compound; space group; method; remark; net moment [μB per atom]
BaS2O7; C2; r²SCAN; -; 0.00
K3Co5S9; Cm; r²SCAN; -; 0.00
Ca2MgFeSn2; P4/nmm; r²SCAN; -; 0.00
TaMoSe4; P-6m2; r²SCAN+rVV10; -; 0.12
tetragonal Rb2TeI6; -; r²SCAN+rVV10; -; 0.00
vacancy-ordered double perovskite Rb2PtBr6; -; GGA-PBE; -; 0.00
Cs2LiMnCl6; C2/m; r²SCAN+U+rVV10; the magnetic order is undecided; 0.40
Na2Fe5O8; C2; r²SCAN; -; 0.27
BaCoO2; P3_121; r²SCAN+U+rVV10; -; 0.00
BaThBi2; Fm-3m; r²SCAN+rVV10; -; 0.00
corundum-type In2S3; -; GGA-PBE; -; 0.00
Na2YScO4; I-4m2; r²SCAN; -; 0.00